{"compound": "Pt3Al", "space_group": "Pm-3m", "system": "r2SCAN structure", "method": "HSE06", "remark": "the lattice has imaginary phonons at 295 K in one or more functionals", "mean Fermi velocity [×10⁵ m/s]": 5.34}
{"compound": "antiperovskite La3AlC", "system": "r²SCAN geometry", "method": "r2SCAN+SOC", "mean Fermi velocity [×10⁵ m/s]": 3.14}
{"compound": "ScNi", "space_group": "Pm-3m, cubic", "system": "r²SCAN geometry", "method": "LAK", "mean Fermi velocity [×10⁵ m/s]": 6.37}
{"compound": "BaRh3Pb6", "space_group": "Cmcm, orthorhombic", "system": "DFT-r2SCAN optimised structure, c0 < a0 < b0", "method": "PBEsol", "mean Fermi velocity [×10⁵ m/s]": 4.83}
{"compound": "Y5Ir3", "space_group": "P6_3/mcm, hexagonal", "system": "r²SCAN geometry", "method": "HSE06", "remark": "the structure isn't fully relaxed", "mean Fermi velocity [×10⁵ m/s]": 3.49}
{"compound": "ZrRuSi", "space_group": "P-62m, hexagonal", "system": "r²SCAN geometry", "method": "r2SCAN", "mean Fermi velocity [×10⁵ m/s]": 5.12}
{"compound": "Zr5Sb3As", "space_group": "P6_3/mcm, hexagonal", "system": "r²SCAN geometry", "method": "r2SCAN+SOC", "mean Fermi velocity [×10⁵ m/s]": 3.66}
{"compound": "Cr3Si-type Nb3Rh", "system": "r²SCAN geometry", "method": "PBEsol", "mean Fermi velocity [×10⁵ m/s]": 3.85}
{"compound": "Zr5Sn3Si", "space_group": "P63/mcm", "system": "r2SCAN structure", "method": "PBEsol", "mean Fermi velocity [×10⁵ m/s]": 3.55}
{"compound": "Ti2Ni-type Hf2Co", "system": "r²SCAN geometry", "method": "LAK", "mean Fermi velocity [×10⁵ m/s]": 1.95}
{"compound": "LuNi4Sn", "space_group": "F-43m, cubic", "system": "r²SCAN geometry", "method": "r2SCAN+SOC", "mean Fermi velocity [×10⁵ m/s]": 2.84}
{"compound": "ScCu2", "space_group": "I4/mmm", "system": "r2SCAN structure", "method": "r2SCAN", "mean Fermi velocity [×10⁵ m/s]": 6.29}